Computed values

crystal & symmetry & case & theory & remark & result & experiment \\
\hline
ordered Sn$_{0.5}$Si$_{0.5}$O$_{2}$ & Pnc2 & - & optB86b-vdW & - & volume 9.9 Å³ per atom & - \\
RbMgTlF$_{4}$ & I4mm & on the lattice of KMgTlF4 & PBEsol & - & lowest optical phonon at the zone centre (negative if imaginary) 58.08 cm⁻¹; mean electronic relative permittivity 2.858; long-wavelength refractive index (mean over directions) 1.691; birefringence (extraordinary less ordinary index) -0.054 & - \\
Sr2OI2 & Ibam & - & HSE06 & - & calculated band gap 4.41 eV & - \\
PbSi$_{4}$C$_{5}$ & I$\bar{4}$ & - & r2SCAN & - & formation energy 0.05 eV per atom & - \\
ordered Cs$_{0.2}$Rb$_{0.8}$I$_{0.8}$Cl$_{0.2}$ & Immm & - & PBEsol & - & bulk modulus 11 GPa & - \\
Zr3TiS8 & R-3m & - & r2SCAN & - & shear modulus (Hill average) 31.00 GPa; Young's modulus (Hill average) 76.13 GPa; highest zone-centre vibration of the computed cell 343.5 cm⁻¹; energy of mixing from TiS2 and ZrS2 in the Fd-3m structure 10.46 meV/atom; Poisson's ratio (Hill average) 0.228; longitudinal speed of sound in a polycrystal 5.009 km/s & - \\
rock-salt ZnO & Fm-3m & - & GW (G₀W₀@LDA) & - & calculated band gap 2.61 eV & ZnO (hexagonal): band gap = 3.2 eV (300 K, direct) \\
CaAuSi$_{2}$ & P6$_{3}$/mmc & - & PBEsol & without LO-TO splitting & highest zone-center phonon 278 cm⁻¹ & - \\
Ca$_{3}$Al$_{2}$Se$_{6}$ & R3 & - & BLYP & - & formation energy -1.62 eV per atom & - \\
SrCaAuSb & F$\bar{4}$3m & - & r2SCAN & - & formation energy -1.03 eV per atom & - \\
MgMnCr$_{4}$Se$_{8}$ & F$\bar{4}$3m & - & PBEsol & doubtful & electron effective mass 0.48 electron masses & - \\
NaAgAu2Se2 & C2/m & - & PET-OMat-S (machine-learned potential) & - & bulk modulus 13 GPa & - \\